- PtPd3Nb4Ge4 (space group Pm, #6): DFT-r2SCAN average distance d_avg from Pt to the 4 nearest atoms 2.505 angstrom, average distance d_avg from Pd to the 4 nearest atoms 2.487 angstrom